crystal	symmetry	case	functional	remark	result
Hf3ZrO8	P1	O vacancy, site 1a at 0.34 0.64 0.6, in the growth that favours it most	r²SCAN with HSE06 band edges	further charges may be stable	formation energy with Fermi level at valence band top (charge +2) -6.25 eV; formation energy with Fermi level at valence band top (charge +1) -2.73 eV; formation energy with Fermi level at valence band top (charge 0) 1.32 eV
hexagonal MoS₂	P6₃/mmc	point defect V_Mo, growth conditions most conducive to defect formation	r²SCAN+rVV10 with HSE06 band edges	The perfect crystal gains by a distortion that a defect or a carrier set off in another calculation, so it is probably unstable at 0 K, and these numbers are for the undistorted form	formation energy with Fermi level in mid gap 4.40 eV
tetragonal O₄RhSr₂	I4₁/acd	Co in dilute solid solution	DFT-r2SCAN	it replaces Rh	heat of solution at saturation 0.48 eV; change of volume -7.7 Å³ per solute atom; solute moment 0.3 μB
triclinic AlBa₂Se₅Y	P-1	point defect Ba_Y	r²SCAN+rVV10 with HSE06 band edges	-	zero phonon line (electron capture at charge 0) 1.85 eV; relaxation energy (electron capture at charge 0) 0.66 eV; mean phonon energy (electron capture at charge 0) 19 meV; lower bound on the Huang Rhys factor (electron capture at charge 0) 34.3; classical barrier to nonradiative capture (electron capture at charge 0) 0.55 eV; emission peak if radiative (electron capture at charge 0) 1.20 eV
HfZrO4	Cmmm	O vacancy, site 4j at 0 0.19 0.5	DD-RSH-CAM	further charges may be stable	zero phonon line (hole capture at charge +1) 4.34 eV; relaxation energy (hole capture at charge +1) 1.21 eV; mean phonon energy (hole capture at charge +1) 54 meV; lower bound on the Huang Rhys factor (hole capture at charge +1) 22.3; classical barrier to nonradiative capture (hole capture at charge +1) 2.02 eV; emission peak if radiative (hole capture at charge +1) 3.13 eV
γ-O₇Si₂Y₂	-	point defect N_O, site at 0 0 0, multiplicity 2, Wyckoff letter a	DFT-HSE06	-	transition level above valence band (+1/0) 1.26 eV; transition level below conduction band (+1/0) 5.47 eV; transition level above valence band (0/-1) 2.78 eV; transition level below conduction band (0/-1) 3.95 eV
tetragonal CdMgP₄Si₂(101) surface	I-4	outermost layer half a layer of Cd, subsurface P, from the bulk band edges	DFT-HSE06	-	ionization potential 6.01 eV
tetragonal Ba₃P₂(001) surface	I-42d	outermost layer 2 Ba, subsurface 2 P, from the bulk band edges	r²SCAN+rVV10	-	electron affinity 2.49 eV